* reaction Ru(acac)3(g) + 5 O3(g) → Ru(s) + 6 CO2(g) + 9 CO(g) + 21/2 H2(g), acac: acetylacetonate: r2SCAN+rVV10//rev-vdW-DF2 (remark: this method missed its lab check, putting depositions too far uphill) electronic energy change of the reaction, ΔE -23.62 eV, reaction free energy at 200 °C with each gas at 1 bar -38.92 eV, reaction free energy at 300 °C with each gas at 1 bar -41.61 eV, reaction free energy at 400 °C with each gas at 1 bar -44.30 eV
* reaction 2 Ni(PF3)4(g) + 3 AlI3(g) + 9/2 H2(g) → Ni2Al3(s) + 8 PF3(g) + 9 HI(g): r2SCAN+rVV10//rev-vdW-DF2 (remark: this method missed its lab check, putting depositions too far uphill) electronic energy change of the reaction, ΔE 10.66 eV, reaction free energy at 200 °C with each gas at 1 bar 4.41 eV, reaction free energy at 300 °C with each gas at 1 bar 3.26 eV, reaction free energy at 400 °C with each gas at 1 bar 2.12 eV
* reaction Mo((CH3)3CN)2(N(CH3)2)2(g) + 2 SiH3N(CH3)2(g) → MoSi2(s) + 2 CH3C(CH2)CH3(g) + 4 CH3NCH2(g) + 6 H2(g) + N2(g): r2SCAN+rVV10//rev-vdW-DF2 (remark: this method missed its lab check, putting depositions too far uphill) electronic energy change of the reaction, ΔE 5.80 eV, reaction free energy at 200 °C with each gas at 1 bar -1.88 eV, reaction free energy at 300 °C with each gas at 1 bar -3.23 eV, reaction free energy at 400 °C with each gas at 1 bar -4.58 eV
* reaction 1/4 [Al(N(CH3)2)3]2(g) + Cu(P(CH3)3)Cp(g) → Cu(s) + 1/2 Al(N(CH3)2)2Cp(g) + 1/2 CpH(g) + P(CH3)3(g) + 1/2 CH3NCH2(g): RPBE//rev-vdW-DF2 (remark: this method missed its lab check, putting depositions too far uphill) electronic energy change of the reaction, ΔE 0.51 eV, reaction free energy at 200 °C with each gas at 1 bar -0.53 eV, reaction free energy at 300 °C with each gas at 1 bar -0.72 eV, reaction free energy at 400 °C with each gas at 1 bar -0.91 eV
* conversion of WCl5(g) + 5 SiH(CH3)3(g) into elemental W(s) + 5 SiCl(CH3)3(g) + 5/2 H2(g): r2SCAN+rVV10//rev-vdW-DF2 (remark: this method missed its lab check, putting depositions too far uphill) electronic energy change of the reaction, ΔE -4.62 eV, reaction free energy at 200 °C with each gas at 1 bar -5.27 eV, reaction free energy at 300 °C with each gas at 1 bar -5.39 eV, reaction free energy at 400 °C with each gas at 1 bar -5.52 eV
* reaction 5 MoOCl4(g) + 26 SiH2I2(g) → Mo5Si3(s) + 5 SiCl4(g) + 13 SiI4(g) + 5 SiO(g) + 26 H2(g): rev-vdW-DF2 (remark: this method missed its lab check, putting depositions too far uphill) electronic energy change of the reaction, ΔE -8.84 eV, reaction free energy at 200 °C with each gas at 1 bar -17.13 eV, reaction free energy at 300 °C with each gas at 1 bar -18.66 eV, reaction free energy at 400 °C with each gas at 1 bar -20.21 eV
* the reaction 5 Ti(CH3CH(CH3)O)4(g) + 12 SiHCl3(g) → Ti5Si3(s) + 9 SiCl4(g) + 20 CH3C(CH3)O(g) + 16 H2(g): RPBE//rev-vdW-DF2 (remark: this method missed its lab check, putting depositions too far uphill) electronic energy change of the reaction, ΔE 24.68 eV, reaction free energy at 200 °C with each gas at 1 bar 1.55 eV, reaction free energy at 300 °C with each gas at 1 bar -2.50 eV, reaction free energy at 400 °C with each gas at 1 bar -6.54 eV
* reaction IrF6(g) + Zn(C2H5)2(g) → Ir(s) + Zn(g) + 2 C2H2(g) + 6 HF(g): RPBE//rev-vdW-DF2 (remark: this method missed its lab check, putting depositions too far uphill) electronic energy change of the reaction, ΔE 0.07 eV, reaction free energy at 200 °C with each gas at 1 bar -4.90 eV, reaction free energy at 300 °C with each gas at 1 bar -5.86 eV, reaction free energy at 400 °C with each gas at 1 bar -6.82 eV